Simulation summary

1. GeSi7Sn6 (Imm2), under an applied pressure of 8 GPa: r2SCAN meta-GGA longest distance from Ge to its first shell of neighbours 2.536 Å, change in volume -9.292 %
2. Ge6Se5Te (C2/m), (010) biaxial strain, ε = -1%: r2SCAN meta-GGA longest distance from Ge to its first shell of neighbours 3.177 Å
3. Ge5SiC4 (Imm2), at 3 GPa: r2SCAN meta-GGA longest distance from Ge to its first shell of neighbours 2.445 Å, change in volume -2.245 %
4. CdCs4Ge2Zn (C2/m), (001) biaxial strain, ε = +3%: r2SCAN meta-GGA longest distance from Ge to its first shell of neighbours 2.599 Å, strain normal to the (001) plane -2.941 %
5. Ge2MoSi4Ti2 (C222): r2SCAN meta-GGA longest distance from Ge to its first shell of neighbours 2.763 Å
6. CaIrO3-type GeMgO3, (001) biaxial strain, ε = -0.5%: r2SCAN meta-GGA longest distance from Ge to its first shell of neighbours 1.905 Å, strain normal to the (001) plane 0.215 %
7. SrNiGe2 (Cmcm), +2.4% biaxial strain in the (010) plane: r2SCAN meta-GGA longest distance from Ge to its first shell of neighbours 2.607 Å, strain normal to the (010) plane -2.011 %
8. CGe2MoWY2 (Cm), uniaxial strain ε = +3% along [001]: r2SCAN meta-GGA longest distance from Ge to its first shell of neighbours 2.711 Å, mean transverse strain -0.834 %
9. Ba4Ge3O12Sn (P1), (001) biaxial strain, ε = +2%: HSE06 hybrid DFT longest distance from Ge to its first shell of neighbours 1.819 Å, strain normal to the (001) plane -1.529 %
10. CuGe6Y2 (Amm2), uniaxial strain ε = -2% along [010]: r2SCAN meta-GGA longest distance from Ge to its first shell of neighbours 2.491 Å, mean transverse strain 0.478 %
11. orthorhombic Cu2GeSe3 (Imm2), uniaxial strain ε = +2.25% along [010]: r2SCAN meta-GGA longest distance from Ge to its first shell of neighbours 2.507 Å, mean transverse strain -0.653 %
12. CuGeP3Si (Cm), (100) biaxial strain, ε = -0.75%: r2SCAN meta-GGA longest distance from Ge to its first shell of neighbours 2.431 Å, strain normal to the (100) plane 0.458 %
13. GeSeSnTe (Pm), (001) biaxial strain, ε = -1.5%: r2SCAN+rVV10 longest distance from Ge to its first shell of neighbours 2.746 Å, strain normal to the (001) plane 0.612 %
14. Ge2N2O (Cmc21): DFT (PBEsol) longest distance from Ge to its first shell of neighbours 1.836 Å
15. AuGe2Sr (Cmcm), (001) biaxial strain, ε = +2%: r2SCAN meta-GGA longest distance from Ge to its first shell of neighbours 2.720 Å, strain normal to the (001) plane -2.776 %
16. GeSe3Tl2 (P-1), (001) biaxial strain, ε = -0.75%: r2SCAN meta-GGA longest distance from Ge to its first shell of neighbours 2.418 Å, strain normal to the (001) plane 0.472 %
17. Hf4Ti2SiGe3 (Amm2), +2.4% uniaxial strain along [100]: r2SCAN meta-GGA longest distance from Ge to its first shell of neighbours 2.862 Å, mean transverse strain -0.640 %
18. Ge2HfNi (Pmn2_1), (100) biaxial strain, ε = -3%: r2SCAN meta-GGA longest distance from Ge to its first shell of neighbours 3.062 Å, strain normal to the (100) plane 2.240 %
19. Ge2Ni3RuSi2 (Amm2), uniaxial strain ε = -2% along [010]: r2SCAN meta-GGA longest distance from Ge to its first shell of neighbours 2.774 Å, mean transverse strain 0.948 %
20. CaGeO3 wollastonite (P-1), +0.8% biaxial strain in the (001) plane: r2SCAN meta-GGA longest distance from Ge to its first shell of neighbours 1.804 Å, strain normal to the (001) plane -0.624 %